(-111)-oriented monoclinic HfO2 after surface hydroxylation (2.3 × 10¹⁴ terminal and 2.3 × 10¹⁴ bridging OH groups/cm²), C atom (in C12H29N3Ta; bonded to 3 H and C; one of 7 alike) of the adsorbed product of the step O-H* + Ta(NtBu)(NEt2)3 → O-Ta(NtBu)(NEt2)2* + HNEt2, adsorbed at an areal density of 0.76/nm²; PBEsol ΔSCF on r²SCAN+rVV10 geometries (remark: not checked against measurements; the product may have lower forms); core-level C 1s binding-energy shift (relative to C bonded to 3 H and C in gaseous Ta(NtBu)(NEt2)3, C-C 1.53 Å) 0.16 eV
amorphous SiO2 with 4.1 OH per nm², C atom (in C4H10AlO; bonded to 3 H and C; one of 2 alike) of the adsorbed product of the step O-H* + AlMe2(OiPr) → O-AlMe(OiPr)* + CH4, coverage 0.69 per nm²; PBEsol ΔSCF on r²SCAN+rVV10 geometries (remark: not checked against measurements; one small patch, and a learned potential made the glass; the surface is metastable, as it has a lower form; the product may have lower forms); C 1s CLS (zero at C attached to 3 H and C in gas-phase Me2AlOiPr) -0.21 eV
am-Al2O3 with a surface OH concentration of 7.2 per nm², C atom (bonded to 2 H, C and P) of intact adsorbed BuPO3H2, adsorbed at an areal density of 0.45/nm²; PBEsol ΔSCF on r²SCAN+rVV10 geometries (remark: not checked against measurements; one small patch, and a learned potential made the glass; the surface is metastable, as it has a lower form); core-level C 1s binding-energy shift (relative to C bonded to 2 H, C and P in gaseous BuPO3H2) -0.20 eV